reaction Rh(CH₂CHCH₂)(CO)₂* → Rh(CH₂CHCH₂)(CO)* + CO* on Al/Rh-terminated RhAl(110) precovered with 4.0 Al(CH₃) per nm², 1.01 nm² cell / RPBE//rev-vdW-DF2 (remark: an adsorbed state may be short-lived) / activation barrier relative to the adsorbed reactant: 0.06 eV
the reaction Mo(CH2CHCHCH2)3* → Mo(CH2CHCHCH2)2(CH2CHCCH2)* + H* on Mo(110) precovered with 1.7 CH2CHCHCH2 per nm², 1.75 nm² cell / optB88-vdW//rev-vdW-DF2 (remark: the same calculation in rev-vdW-DF2 missed its lab check on clean surfaces' barriers) / activation barrier relative to the adsorbed reactant: 0.74 eV
surface reaction Ir(CH₂CHCH₂)(CO)₃_ads → Ir(CH₂CCH₂)(CO)₃_ads + H_ads on Ir(211) with 7.7 × 10¹⁴ cm⁻² of preadsorbed NH, 1.82 nm² cell / RPBE//rev-vdW-DF2 (remark: an adsorbed state may be short-lived; it may split as it lands; the barrier may be far too high, as the path may not begin at the reactant's lowest pose) / activation barrier relative to the adsorbed reactant: 0.42 eV
AlClF* dissociation to AlCl* + F* on the (110) face of Al-terminated D0₂₃ (ZrAl3-type) ZrAl₃ / r2SCAN+rVV10//rev-vdW-DF2 (remark: the same calculation in rev-vdW-DF2 missed its lab check) / activation barrier relative to the adsorbed reactant: 0.60 eV